Simulation summary

## ZnSnSb0.5P1.5 in I-42d, random solid solution
r2SCAN+rVV10 results
mixing energy: 32.5 meV/atom
interaction parameter: 0.347 eV per shared site
density: 4.98 g/cm³
volume above Vegard's law: -0.2 %

## Te2O3F2 in P-1, (001) face, top layer F, then OF
r2SCAN+rVV10 results
outer atoms move out from slab middle (F): 0.01 Å

## Cu2PSe4 in I-42m, (100) face, top layer 2 Se, then Cu2P
r²SCAN results
surface energy: 0.31 J/m²

## cubic indium phosphide in F-43m, substitutional Si impurity at the In site next to a substitutional Sn impurity at the In site
HSE06 results
remark: at or just beyond a band edge in HSE06
transition level above valence band (+2/+1): 1.41 eV
transition level below conduction band (+2/+1): -0.06 eV